First-principles data

WC gives a HfSnS4(110) slab (space group I41/a) (d_slab = 4.4 Å) an ionization energy of 5.8 eV. GGA-PBEsol gives Fe3Co2 (space group Fmmm) a volume of 11 Å³ per atom. GGA-PBE gives GeSi3C3Sn (space group P3m1) a lattice constant a of 3.396 Å, a lattice constant c of 11.48 Å, a density of 4.512 g/cm³, a mean distance to the nearest neighbour of 2.002 Å and a shortest distance between two atoms of 1.866 Å. GGA-PBEsol predicts that a neutral Hg vacancy (site 2 of 2) in Hg5In2Te8 (space group I-4m2) (30-atom cell) has a mean outward shift of the defect site's first shell of neighbours of -0.536 Å and a largest shift of a host atom of 1.158 Å.